Calculated properties

We ran r2SCAN+U on YFeB₂O₆ (space group R-3) and found that its ρ_calc is 4.19 g/cm3 and its decomposition energy (negative if stable) is 17 meV atom⁻¹.
When TcNaF₅ (space group C2/c) is calculated with r²SCAN, the ρ_calc is 3.40 g/cm3, the decomposition energy (negative if stable) is 12 meV atom⁻¹ and the E_coh is 4.31 eV atom⁻¹.
We ran r²SCAN on Zn₂Co₃Th (space group P6/mmm) and found that its ρ_calc is 9.70 g/cm3, its decomposition energy (negative if stable) is 60 meV atom⁻¹, its E_coh is 3.96 eV atom⁻¹ and its DOS(E_F) is 0.55 per eV per atom.
When V₂O₃ (space group Ibca) is calculated with r2SCAN+U, the ρ_calc is 4.78 g/cm3 and the decomposition energy (negative if stable) is -45 meV atom⁻¹. Measurements on V2O3 (R-3c) find a density of 4.87 g/cm³ (293 K).
We ran r²SCAN on CuKF₆ (space group R-3) and found that its ρ_calc is 3.36 g/cm3, its decomposition energy (negative if stable) is 43 meV atom⁻¹ and its E_coh is 2.88 eV atom⁻¹.
We ran r2SCAN+rVV10 on BrF₂ (space group P1) and found that its ρ_calc is 3.71 g/cm3, its decomposition energy (negative if stable) is 46 meV atom⁻¹ and its E_coh is 1.89 eV atom⁻¹.
We ran r²SCAN on BeGeB₂O₆ (space group R-3) and found that its ρ_calc is 4.32 g/cm3 and its E_coh is 5.97 eV atom⁻¹.
When PbInYbLi (space group Pmmm) is calculated with r²SCAN, the ρ_calc is 8.44 g/cm3, the decomposition energy (negative if stable) is 38 meV atom⁻¹, the E_coh is 2.69 eV atom⁻¹ and the DOS(E_F) is 0.36 per eV per atom.